According to B3LYP-D4/C-PCM, the aqueous cleavage of the Si-O bond of SiH(OSiH3)2-OSiH3 (a cluster model of hydrogen silsesquioxane) by HF (3 further explicit waters, etchant at 1 mol/L, associative path) (remark: this method missed its lab check) has a free-energy increase ΔG at 25 °C between the two states identified by ωB97M-V as setting the barrier of 69.7 kJ/mol.

At the HSE06 on r2SCAN geometries level, an O atom (bonded to 1 In, 1 Ga and 2 Zn; 3.59 Å from the defect) at an O vacancy holding one H (charge -1; as H on metal; the missing O was bonded to 1 In and 2 Ga; nearest metals Ga at 1.4 Å, In at 1.9 Å, Ga at 2.1 Å, In at 3.4 Å and Ga at 3.5 Å) in a-InGaZnO (In:Ga:Zn = 1:4:1) (remark: such values missed their lab check; a learned potential made the glass; metals trap two of the electrons, and in HSE06 such forms are almost never as stable as charge +1) shows a ¹⁷O C_Q of -3.62 MHz.

According to optB88-vdW//rev-vdW-DF2, the surface reaction SiF₂N(CH₃)₂_ads → N(CH₃)₂_ads + SiF₂_ads on TaSi₂(101̄2), Si termination (remark: not checked against measurements) has a reaction energy relative to isolated adsorbed species, without coadsorbate interactions of 0.52 eV.

According to B2GP-PLYP-D3(BJ)//ωB97X-D3(BJ), gaseous BCl2(NHtBu) (name: (tert-butylamino)dichloroborane) (remark: not checked against measurements) has an adiabatic ionisation energy of 9.32 eV.

At the harmonic transition-state theory on optB88-vdW//rev-vdW-DF2 level, the reaction cyclo[CCHCCHCH]* → CHCCHCHC* on N-terminated ε-TaN(10-11) (remark: the same calculation in rev-vdW-DF2 missed its lab check on barriers) shows a log10 k_f(200 °C) in s⁻¹ of 2.4, a log10 k_f(300 °C) in s⁻¹ of 4.4, a log10 k_f(400 °C) in s⁻¹ of 5.8 and a lg(k_rev/s⁻¹) at 300 °C of 0.7.

According to LAK with a full core hole on r2SCAN geometries, an O atom (of a hydroxyl; neighbours Zn at 1.97 Å (which has 4 O), In at 2.11 Å (6 O); H at 0.984 Å; 0.98 Å from the defect) at interstitial H (charge +1; as a hydroxyl; nearest metals Zn at 2.5 Å, In at 2.7 Å, Zn at 2.8 Å, Ga at 3.0 Å and Zn at 3.0 Å) in a-InGaZnO (In:Ga:Zn = 1:3:2) (smeared by 1 eV, energy axis anchored to the peak position measured for ZnO) (remark: such values missed their lab check; a learned potential made the glass) has an O K-edge absorption threshold (taken at a cross-section of 0.25 Mb) of 533.63 eV, a centroid energy of the O K-edge absorption spectrum between 528 and 548 eV of 539.15 eV and a X-ray energy at which the O K-edge absorption has its only peak of 538.7 eV.

According to DFT (r2SCAN), Sb-doped SnO₂ (P42/mnm, 3.12% of Sn sites substituted, 8.6×10²⁰ cm⁻³) (periodically repeated neutral dopants, lattice constants fixed at the undoped r2SCAN values) (remark: not checked against measurements) has a spin-orbit correction to the Fermi energy measured from the conduction band minimum of the undoped host with rigid bands at the same electron density of -0.001 eV.

At the PBEsol on rescaled r2SCAN geometries level, a free-standing 0.68 nm thick (110) film of MoSi2 in I4/mmm (3 atomic layers, with 5.6 F atoms/nm² adsorbed in an ordered layer on the top face, 300 K, current along [1-10]) (remark: not checked against measurements) shows a ballistic Landauer conductance per width of 4.41 G₀/nm, a specific ballistic conductance G_b/A of 0.504 ×10¹⁵ S/m², a (G_bal/A)/(G_bal/A)_bulk of 4.15, an electrical conductivity normalized to the bulk value for the same constant relaxation time of 2.75 and a G_bal/G_bal,clean along the same crystal direction of 0.775.

At the DFT (r2SCAN) level, substitutional Zr on the Al sublattice paired with a single Al vacancy in ZrAl₃ in I4/mmm (D0₂₃ structure) (remark: this method missed its lab check on diffusion in compounds) shows an effective energy of formation of the defect at 300 °C, stoichiometric crystal of 3.09 eV.

At the PBEsol on r2SCAN+rVV10 geometries level, a freestanding HfO₂ membrane with (011) faces and 8 cation layers, derived from the monoclinic P21/c polymorph (surface loading of 1 H₂O for every 37 Å² of each face) (remark: the same calculation in r2SCAN+rVV10 missed its lab check) shows a surface energy (mean of both faces, relative to the crystal and free H2O at 0 K) of 0.70 J/m² and a [E(slab + n H₂O) − E(bare slab) − n E(H₂O)]/n of -2.181 eV.

At the DD-PBE0 level, one N atom replacing one O atom in amorphous In-Zn oxide (In:Zn atomic ratio 1:3) (in place of an O atom that was bonded to Zn at 1.92 and 2.15 Å and In at 2.17 and 2.43 Å, Fermi level at the bottom of the conduction band, with 1/2 N₂ and 1/2 O₂ as references) (remark: a learned potential made the glass; not checked against measurements, and a related check on crystals missed; one site in one model; includes a lasting rearrangement of the glass) shows a ΔE_f (charge -1) of 3.61 eV.

According to optB88-vdW//rev-vdW-DF2, *NH₂ → *NH + *H on CoSi₂(111) (Si-terminated) (remark: the same calculation in rev-vdW-DF2 missed its lab check) has an activation energy from the adsorbed reactant of 1.51 eV.